{"formula": "aqueous cleavage of the Ge-Si bond of Ge(OH)2-Si on an edge of a ten-atom cage cut from silicon and capped with H, as on a (100) face, with Si elsewhere (a cluster model of SiGe) by water", "case": "model with 3 extra explicit waters, reacting directly in pure water without forming an adduct", "xc": "r2SCAN-D4/SMD//B3LYP-D4", "remark": "this method missed its lab check; no saddle was found, so a constrained structure stands in for it", "Gibbs energy of the first transition state relative to the separated reactants (Ge-O forms, Ge-Si breaks and H transfer, 25 °C) [kJ/mol]": 121.6}
{"formula": "a-In–Ga–Zn–O with cation ratio In:Ga:Zn = 2:1:1", "case": "In atom (bonded to 5 O; 2.27 Å from the defect) at an O vacancy (charge +2; the missing O was bonded to 3 In and 1 Ga; nearest metals In at 2.2 Å, In at 2.3 Å, Ga at 2.4 Å, In at 2.5 Å and In at 3.3 Å)", "xc": "r2SCAN", "remark": "such values missed their lab check, which had only other elements; a learned potential made the glass", "quadrupole coupling C_Q of ¹¹⁵In [MHz]": 350, "field-gradient asymmetry η": 0.78}
{"formula": "Re cluster of 6 atoms on β-Si₃N₄(10-10) carrying 4.5 NH₂/nm² and 4.5 NH/nm²", "case": "minimum-energy configuration found, non-reacted with the surface", "xc": "r2SCAN+rVV10", "remark": "this method missed its lab check; may include a change of the surface itself; rests on an intact structure that is metastable against reacting with the surface", "energy to detach one atom as an isolated adatom [eV]": 6.79, "energy to split into adsorbed clusters of 4 and 2 atoms [eV]": 7.45, "energy to split into adsorbed clusters of 3 and 3 atoms [eV]": 8.75}
{"formula": "wurtzite aluminium nitride", "sg": "P6₃mc", "case": "Pd replacing Al (Pd_{Al}), charge +1, spin 1, about C3v symmetry, nucleus: Al with 4 N at 1.87 to 1.89 Å, 3.18 Å from the atom with the most spin, mean of 6 alike", "xc": "DD-PBE0 on HSE06 geometries", "remark": "the isotropic part lacks core polarization", "isotropic ²⁷Al hyperfine coupling a [MHz]": -1.22, "axial ²⁷Al hyperfine coupling b (A∥ = a + 2b) [MHz]": 0.78}
{"formula": "Rh(acetylacetonate)2 adsorbate on the Rh(100) slab", "case": "acac: acetylacetonate", "xc": "rev-vdW-DF2", "shortest bond from adsorbate Rh to surface Rh [Å]": 2.39, "shortest bond from adsorbate C to surface Rh [Å]": 2.17, "shortest bond from adsorbate O to surface Rh [Å]": 2.23, "longest C-C bond length within the adsorbate [Å]": 1.52, "longest Rh-O bond length within the adsorbate [Å]": 2.07, "longest C-O bond length within the adsorbate [Å]": 1.35}
{"formula": "titanium monocarbide (TiC)", "sg": "Fm-3m", "case": "interstitial He (Heᵢ) diffusion, host C pushed off its site and replaced by He in the relaxed initial state", "xc": "RPBE + harmonic transition-state theory on rescaled r2SCAN geometries and vibrations", "remark": "not checked against measurements; most of the impurity would be trapped at vacancies, so a measured diffusivity would be lower; reaching this path from the most stable site may cost more", "log10 of the diffusivity in m²/s (100 °C)": -28.2, "log10 of the diffusivity in m²/s (400 °C)": -19.2, "log10 of the diffusivity in m²/s (800 °C)": -15.1, "activation energy of diffusion (Arrhenius slope at 400 °C) [eV]": 1.49, "log10 of the diffusion prefactor D0 in m²/s (400 °C)": -8.1}
{"formula": "(0001)-oriented LaF₃ surface", "case": "ligand transfer F* + HCl → Cl* + HF, which hands Cl to a top La atom (originally bonded to 9 F), periodic surface cell, 1.33 nm² in area", "xc": "r2SCAN+rVV10", "remark": "this method missed its lab check on barriers; a more strongly bound state lies off this path", "overall barrier (largest rise from any state to a later one, desorption included) [eV]": 0.55}
{"formula": "layered hexagonal AlN co-doped with 8.33 cat% In and 8.33 cat% Gd, held flat", "case": "zero external stress, random alloy modelled by one Al₄₀In₄Gd₄N₄₈ SQS", "xc": "HSE06 on r2SCAN+rVV10 geometries", "remark": "this method missed its lab check; 4f levels left out", "theoretical band gap (counting any defect levels) [eV]": 3.49}